DFT results

Q: What does PBE give for Mn2Fe2Ni (space group Fmm2, no. 42)?
A: The net moment is 1.41 μB/atom.

Task: estimate the vdW-DF result for CoFe (space group Cmmm, no. 65) (under uniaxial strain of +0.5% in the [001] direction).
Answer: net moment 2.13 μB/atom
In experiments on unstrained CoFe (phase not stated), the saturation moment per atom is 2.4 μB (293 K).

Q: What does LDA give for ScVSe2Te2 (space group P-6m2, no. 187) ((0001) plane strained biaxially by +1%)?
A: The net moment is 0.13 μB/atom.

Q: What does SCAN give for Mg2Co3Pt3C2 (space group P-4m2, no. 115)?
A: The net moment is 0.50 μB/atom.

Task: estimate the PBEsol result for Li2Mn3GaO8 (space group R-3m, no. 166) (pressure: 12 GPa).
Answer: net moment 0.57 μB/atom

Task: estimate the PBEsol result for BaPaO3 (space group Pm-3m, no. 221).
Answer: net moment 0.20 μB/atom

Task: estimate the r2SCAN result for CsMn2P2 (space group I4/mmm, no. 139) (collinear AFM, moments changing sign from one (001) plane to the next).
Answer: net moment 0.00 μB/atom

Task: estimate the LDA (VWN) result for Pr2CuO4 (praseodymium cuprate) (space group I4/mmm, no. 139).
Answer: net moment 0.50 μB/atom

Q: What does r2SCAN give for YDy3Ni4Sb4 (space group P-43m, no. 215) (pressure: 12 GPa)?
A: The net moment is 1.25 μB/atom.

Q: What does WC give for BaFe2HfO6 (space group R32)?
A: The net moment is 0.61 μB/atom.

Task: estimate the PBE+U result for GdFe6Sn6 (space group P6/mmm, no. 191).
Answer: net moment 0.45 μB/atom

Task: estimate the PBE result for Ta3V2Rh5B5 (space group Pmmn, no. 59).
Answer: net moment 0.00 μB/atom